Simulation summary

Formula, Symmetry, System, Functional, Mean density of states in a window of roughly ±0.4 eV centred on EF [states/eV per atom]
Au7Pt, "Fm-3m, No. 225", "neutral vacancy on the Au sublattice (VAu) (next to 10 Au and 2 Pt), 32-atom host supercell", HSE12s, 0.221